Calculated properties

Within r2SCAN meta-GGA, the orthorhombic MnMoN2(0 0 1) surface (space group No. 57) is found to have a work function Φ of 3.66 eV. The (105) surface of TmCo2Ge2 (space group I4/mmm) was studied in r2SCAN meta-GGA, where its work function Φ equals 4.07 eV. Within r2SCAN meta-GGA, the monoclinic Y2Nb2C3(1 0 1) surface (space group No. 12) is found to have a work function Φ of 3.07 eV. Within r2SCAN meta-GGA, the cubic Y2PdIn(2 1 1) surface (space group No. 225) is found to have a work function Φ of 3.37 eV. the cubic LuRh2Tl(3 3 1) surface (space group No. 225) was studied in r2SCAN meta-GGA, where its work function Φ equals 3.73 eV. the D019 Zr3Al(30-31) surface was studied in r2SCAN meta-GGA, where its work function Φ equals 3.64 eV. Within r2SCAN meta-GGA, the (100) surface of PrCoSbH (space group P4/nmm) is found to have a work function Φ of 3.47 eV. Within r2SCAN+rVV10, the CsCl-type HfRh(2 1 0) surface is found to have a work function Φ of 3.91 eV. Within r2SCAN meta-GGA, the rhombohedral Fe3AlGe(0001) surface (space group No. 166) is found to have a work function Φ of 5.00 eV. the monoclinic Y2Ir2Ga(1 1 -1) surface (space group No. 15) was studied in r2SCAN meta-GGA, where its work function Φ equals 3.39 eV. Measurements on ZrN (Fm-3m) find a work function of 3.9 eV. Within r2SCAN meta-GGA, the hexagonal ZrN(10-12) surface (space group No. 194) is found to have a work function Φ of 3.55 eV. Within r2SCAN meta-GGA, the monoclinic Hf2Zr3N4(1 0 1) surface (space group No. 12) is found to have a work function Φ of 2.86 eV.